r2SCAN on HSE06 geometries gives Hf on Al's site next to a vacancy of Al in wurtzite AlN (space group P63mc) (charge +1, spin 3/2, about Cs symmetry, nucleus: Al with 4 N at 1.87 to 1.88 Å, 1.88 Å from the atom with the most spin, mean of 2 alike) (remark: the ground state is unsure; the isotropic part lacks core polarization) a ²⁷Al isotropic hyperfine coupling constant of -9.98 MHz and a b(²⁷Al) = (A$_∥$ − A$_{iso}$)/2 of 0.28 MHz.

HSE06 predicts that Ge on Al's site next to La on Al's site in α-Al2O3 (space group R-3c) (charge +2, spin 1/2, about C1 symmetry, nucleus: Al with 6 O at 1.78 to 2.24 Å, 2.24 Å from the atom with the most spin) (remark: the isotropic part lacks core polarization) has a ²⁷Al isotropic hyperfine coupling constant of -20.1 MHz and a b(²⁷Al) = (A$_∥$ − A$_{iso}$)/2 of -0.35 MHz.

r2SCAN on HSE06 geometries gives H$_\text{i}$-Al$_\text{Si}$ in zircon-type HfSiO$_4$ (charge +1, spin 1/2, about C1 symmetry, nucleus: Al with 4 O at 1.68 to 1.81 Å, part of the defect, 1.81 Å from the atom with the most spin) (remark: the isotropic part lacks core polarization) a ²⁷Al isotropic hyperfine coupling constant of -20.2 MHz and a b(²⁷Al) = (A$_∥$ − A$_{iso}$)/2 of 1.15 MHz.

r2SCAN on HSE06 geometries gives Ta$_\text{Hf}$-Al$_\text{Hf}$ in ferroelectric orthorhombic HfO$_2$ (charge +1, spin 1/2, about C1 symmetry, nucleus: Al with 6 O at 1.91 to 1.99 Å, part of the defect, 1.95 Å from the atom with the most spin) (remark: the electron may be partly the host's own; the isotropic part lacks core polarization) a ²⁷Al isotropic hyperfine coupling constant of -25.2 MHz and a b(²⁷Al) = (A$_∥$ − A$_{iso}$)/2 of 0.70 MHz.

HSE06 predicts that Al on Si's site next to Sn on Si's site in α-quartz SiO2 (space group P3221) (charge +1, spin 1, about C1 symmetry, nucleus: Al with 4 O at 1.67 to 1.81 Å, part of the defect, 1.81 Å from the atom with the most spin) (remark: HSE06, which gave the structure, may spread the hole too far; the isotropic part lacks core polarization) has a ²⁷Al isotropic hyperfine coupling constant of -28.0 MHz and a b(²⁷Al) = (A$_∥$ − A$_{iso}$)/2 of -0.76 MHz.

DD-PBE0 on HSE06 geometries gives Al on Si's site next to vanadium (V, which isn't a vacancy) on Si's site in 4H-SiC (space group P63mc) (4H polytype, charge -1, spin 1/2, on the hexagonal site of Si and the quasi-cubic site of Si, about Cs symmetry, nucleus: Al with 4 C at 1.97 to 2.00 Å, part of the defect, 3.09 Å from the atom with the most spin) (remark: the isotropic part lacks core polarization) a ²⁷Al isotropic hyperfine coupling constant of -1.89 MHz and a b(²⁷Al) = (A$_∥$ − A$_{iso}$)/2 of -0.69 MHz.